{"compound": "NbO (1 1 0)", "space_group": "Pm-3m", "system": "film thickness 9.9 Å", "method": "r²SCAN", "DOS within ~0.2 eV of EF [states/eV per atom]": 0.557}
{"compound": "AgCuTl2Cl6 (1 0 0)", "space_group": "I4/mmm", "system": "film thickness 10.3 Å", "method": "r²SCAN", "DOS within ~0.2 eV of EF [states/eV per atom]": 0.175}
{"compound": "WCoNi2 (1 0 0)", "space_group": "I4/mmm", "system": "film thickness 3.5 Å", "method": "HSE", "remark": "doubtful: the cells may be in different spin or electronic states, so their differences needn't come from the stated change", "DOS within ~0.2 eV of EF [states/eV per atom]": 0.644}
{"compound": "Sc2HfB6", "space_group": "P6/mmm", "method": "r2SCAN+SOC", "DOS within ~0.2 eV of EF [states/eV per atom]": 0.234}
{"compound": "LaIr2B2C (1 0 0)", "space_group": "I4/mmm", "system": "film thickness 3.8 Å", "method": "r2SCAN+SOC", "remark": "doubtful", "DOS within ~0.2 eV of EF [states/eV per atom]": 0.550}
{"compound": "Rb2MnCu2Te4", "system": "(110) film, about 8 Å thick (on the ordered crystal's own axes)", "method": "SOGGA", "remark": "doubtful", "DOS within ~0.2 eV of EF [states/eV per atom]": 0.251, "electron spin polarization in an energy window around EF [%]": 64.73}
{"compound": "TaNb4Mn5 (1 0 1)", "space_group": "P4/mmm", "system": "film thickness 11.9 Å", "method": "vdW-DF3-opt1", "DOS within ~0.2 eV of EF [states/eV per atom]": 0.815}
{"compound": "VWTaC3 (11-20)", "space_group": "P3m1", "system": "film thickness 4.6 Å", "method": "r²SCAN", "DOS within ~0.2 eV of EF [states/eV per atom]": 0.574}
{"compound": "ScZr8 (0 0 1)", "space_group": "I4/mmm", "system": "film thickness 8.8 Å", "method": "MVS", "DOS within ~0.2 eV of EF [states/eV per atom]": 1.583}
{"compound": "WIr8", "space_group": "I4/mmm", "method": "DFT-LDA", "DOS within ~0.2 eV of EF [states/eV per atom]": 0.758}
{"compound": "Pt3Sn4", "space_group": "C2/m", "method": "HSE12s", "DOS within ~0.2 eV of EF [states/eV per atom]": 0.256}
{"compound": "Ba4Sr3Ca2", "space_group": "C2/m", "method": "HSE", "DOS within ~0.2 eV of EF [states/eV per atom]": 1.233}
{"compound": "Al4Si (1 0 1)", "space_group": "I4/m", "system": "film thickness 13.5 Å", "method": "r²SCAN", "remark": "doubtful", "DOS within ~0.2 eV of EF [states/eV per atom]": 0.340}
{"compound": "Ag4SnSe5 (0 0 1)", "space_group": "I4/m", "system": "film thickness 5.5 Å", "method": "GGA-PBEsol", "DOS within ~0.2 eV of EF [states/eV per atom]": 0.599}
{"compound": "Y3GeTe2", "space_group": "Immm", "method": "HISS", "DOS within ~0.2 eV of EF [states/eV per atom]": 0.273}
{"compound": "La2Zn3Al6 (10-10)", "space_group": "P-62m", "system": "film thickness 6.7 Å", "method": "mBEEF", "DOS within ~0.2 eV of EF [states/eV per atom]": 0.631}
{"compound": "Mg3PtAu2 (1 0 1)", "space_group": "P4/mmm", "system": "film thickness 6.0 Å", "method": "r2SCAN+SOC", "DOS within ~0.2 eV of EF [states/eV per atom]": 0.349}
{"compound": "Rh3NiGa2 (11-20)", "space_group": "P-3m1", "system": "film thickness 6.3 Å", "method": "HSE", "remark": "doubtful", "DOS within ~0.2 eV of EF [states/eV per atom]": 0.221}
{"compound": "Ti4TaAl5 (1 1 0)", "space_group": "P4/mmm", "system": "film thickness 7.9 Å", "method": "r²SCAN", "DOS within ~0.2 eV of EF [states/eV per atom]": 0.886}
{"compound": "Sc3NiZn2", "space_group": "Cmmm", "method": "HSE", "DOS within ~0.2 eV of EF [states/eV per atom]": 0.541}
{"compound": "LaPd4Sn2 (1 0 0)", "space_group": "P4_2/mnm", "system": "film thickness 12.0 Å", "method": "r²SCAN", "DOS within ~0.2 eV of EF [states/eV per atom]": 0.493}
{"compound": "WV2IrO8 (0 1 0)", "space_group": "Imm2", "system": "film thickness 9.9 Å", "method": "HSE", "DOS within ~0.2 eV of EF [states/eV per atom]": 0.071, "electron spin polarization in an energy window around EF [%]": 100, "maximum site-projected spin moment [μ_B]": 1.217}
{"compound": "Ti6C2O (0 0 1)", "space_group": "P4_2/mnm", "system": "film thickness 9.2 Å", "method": "r2SCAN+D3(BJ)-ATM", "DOS within ~0.2 eV of EF [states/eV per atom]": 0.777}
{"compound": "Ta5Mo2 (0001)", "space_group": "R-3m", "system": "film thickness 6.5 Å", "method": "r2SCAN+SOC", "DOS within ~0.2 eV of EF [states/eV per atom]": 1.492}